Simulation summary

CoAl (110)/CuAlTe₂ (103), coincidence cell 4 / r2SCAN+rVV10 / shortest distance across the interface: 2.37 Å / interface dipole potential step ΔV: -0.181 eV
NbIr (100)/Bi₂Te₃ (0001) / r2SCAN+rVV10 / shortest distance across the interface: 2.77 Å / interface dipole potential step ΔV: -0.799 eV
Na (100)/RbI (100) / r2SCAN+rVV10 / shortest distance across the interface: 3.24 Å / interface dipole potential step ΔV: 0.785 eV
Au (111)/monoclinic HfZrO₄ (001) [ferroelectric hafnia (100)], coincidence cell 3 / r2SCAN+rVV10 / shortest distance across the interface: 2.33 Å / interface dipole potential step ΔV: 0.315 eV
Fd-3m ScNi2(111) on Cmce LaOS(111) / r2SCAN+rVV10 / shortest distance across the interface: 2.01 Å / interface dipole potential step ΔV: 0.823 eV
CoPt (101)/La₂Si₂O₇ (001) / r2SCAN+rVV10 / shortest distance across the interface: 1.95 Å / interface dipole potential step ΔV: 1.58 eV
SrSn₂As₂ (0001)/BaZrO₃ (100) / r2SCAN+rVV10 / shortest distance across the interface: 3.29 Å / interface dipole potential step ΔV: 0.199 eV
ScAl₃ (111)/SrMg₂As₂ (0001) / r2SCAN+rVV10 / shortest distance across the interface: 2.72 Å / interface dipole potential step ΔV: 1.16 eV
NiB (111)/AlGaN₂ (010) [wurtzite (10-10)] / r2SCAN+rVV10 / shortest distance across the interface: 1.46 Å / interface dipole potential step ΔV: 0.782 eV
HfRu (110)/Ga₇Te₁₀ (011̄2) / r2SCAN+rVV10 / shortest distance across the interface: 2.43 Å / interface dipole potential step ΔV: -0.247 eV
Co₂MnSi (110)/YScO₃ (100) / r2SCAN+rVV10 / shortest distance across the interface: 1.90 Å / interface dipole potential step ΔV: 1.21 eV
R-3m Pt2Te3(0001) on Ia-3 Dy2O3(110) / r2SCAN+rVV10 / shortest distance across the interface: 2.94 Å / interface dipole potential step ΔV: 0.604 eV